non-crystalline Ti₃₆W₂₄N₄₀, melt-quenched
functional: PBEsol
remark: its elements have begun to separate, so it may depend on the cell's size; a learned potential made the glass
minimum W–W interatomic distance: 2.46 Å
min. W-to-Ti NN distance: 2.55 Å
min. W-to-N NN distance: 1.90 Å
minimum Ti–Ti interatomic distance: 2.57 Å
min. Ti-to-N NN distance: 1.86 Å
minimum N–N interatomic distance: 2.43 Å

H-terminated Ge(111) (one H per surface Ge atom), etch step (*Ge)GeH2(OH) + HCl(g) → *GeH + GeH2Cl(OH)(g) (HCl breaking the last Ge-Ge back bond), 1.25 nm² cell
functional: r2SCAN+rVV10
Ge-Cl distance at the transition state (a bond that the reaction forms): 2.75 Å
Ge-H distance at the transition state (a bond that the reaction forms): 1.81 Å
chlorine–hydrogen separation in the transition state for the bond that breaks: 1.86 Å
TS bond distance of the Ge–Ge bond cleaved in the reaction: 2.83 Å
ν_imag(TS) (lower bound): 603 cm-1

the reaction CHCCHCHCC* + O* → CCCHCHCC* + OH* on Rh(100)
functional: harmonic transition-state theory on RPBE//rev-vdW-DF2
log10 of the forward rate coefficient in s⁻¹ per surface site at 200 °C, for unit coverages of the reactants: 0.0
log10 of the forward rate coefficient in s⁻¹ per surface site at 300 °C, for unit coverages of the reactants: 2.3
log10 of the forward rate coefficient in s⁻¹ per surface site at 400 °C, for unit coverages of the reactants: 3.8
log10 of the backward rate constant in site⁻¹ s⁻¹ at 300 °C and unit coverages: 2.3

monoclinic HfO₂ (P2₁/c), niobium-tin pair (NbHf–SnHf), in its lowest form at each charge
functional: HSE06
remark: the supercell may bias an open shell's anisotropy; not checked against measurements
ΔE^f (q = -2, EF = Ev, hydrostatic, ΔV/V0 = -1.5%): 259 meV
ΔE^f (q = -2, EF = Ev, hydrostatic, ΔV/V0 = +1.5%): -238 meV
ΔE_form (-2% biaxial strain, (001) plane, q = -2, EF at VBM): 513 meV
ΔE_form (+2% biaxial strain, (001) plane, q = -2, EF at VBM): -541 meV
formation energy change ΔE_form at the VBM for defect charge -2 (uniaxial stress ∥ [100], -1% strain): 161 meV
formation energy change ΔE_form at the VBM for defect charge -2 (uniaxial stress ∥ [100], +1% strain): -167 meV

reaction Mo((CH₃)₃CN)2(N(CH₃)₂)2* → Mo(CH₃C(CH₂)(CH₃)N)((CH₃)₃CN)(N(CH₃)₂)2* + H* on Mo(110) precovered with 9.1 CO per nm², 1.75 nm² cell
functional: harmonic transition-state theory on optB88-vdW//rev-vdW-DF2
remark: the same calculation in rev-vdW-DF2 missed its lab check on clean surfaces' barriers; the barrier may be far too high, as the path may not begin at the reactant's lowest pose; may be too fast, as any rise to the separated fragments isn't counted
log₁₀ of the forward rate constant kf (s⁻¹) at 200 °C: -1.7
log₁₀ of the forward rate constant kf (s⁻¹) at 300 °C: 1.1
log₁₀ of the forward rate constant kf (s⁻¹) at 400 °C: 3.2
log10 of the unblocked reaction probability per gas-surface encounter at 300 °C (no blocking by the layer): -8.7

α-cristobalite SiO₂(101) surface with 4.9 single silanol groups per nm², O atom (in C3H9O4Si; bonded to 2 O) of the adsorbed product of the step O-SiHMe(OEt)* + O3 → O-SiH(OEt)(OOOMe)* (earlier: SiHMe(OEt)2 binds at O-H and loses OEt as EtOH), coverage 0.61 per nm²
functional: HSE06 ΔSCF on r2SCAN+rVV10 geometries
remark: its lab check passed, but had no case like this; the product may have lower forms; less sure, as electrons probably drifted into a level that the hole pulls down
O 1s core-level binding energy (CLBE, from the surface's pre-adsorption vacuum level, aligned to one measured peak): 540.72 eV
oxygen 1s core-electron binding energy shift (ΔCEBE) from the same level in the substrate: 2.77 eV

amorphous Si₃N₄ surface terminated with 4.3 NH₂ and 4.3 NH per nm², etch step (*N)Si(OH)3 + H2O(g) → *NH + Si(OH)4(g) (H2O breaking the last Si-N back bond, with a neighbouring group of the surface as the proton's relay; once the site has reacted with 2 H2O), at the Si that starts bonded to O at 1.62, O at 1.64, O at 1.64 and N at 1.75 Å, whose 1.75 Å bond breaks, 1.16 nm² cell
functional: r2SCAN+rVV10
remark: not checked against measurements; its edge-sharing tetrahedra may be unusually reactive; one patch of a glass that a learned potential made; one site of one small amorphous model; the surface is metastable, as it has a lower form
overall reaction energy (isolated reactants to isolated products): 0.04 eV
final-state energy relative to the separated reactants (products still adsorbed): -0.93 eV
desorption energy E_des of the volatile product: 0.98 eV

wurtzite AlN, titanium-hydrogen pair (Ti(Al)–Hᵢ), charge -1, spin 1/2, about Cs symmetry, nucleus: Al with 4 N at 1.85 to 1.91 Å, 3.22 Å from the atom with the most spin
functional: HSE06
remark: the isotropic part lacks core polarization
aluminum-27 A-tensor principal value closest to zero: 9.65 MHz
principal ²⁷Al hyperfine coupling of second-largest magnitude: 10.5 MHz
largest-magnitude principal value of the ²⁷Al hyperfine tensor: 13.2 MHz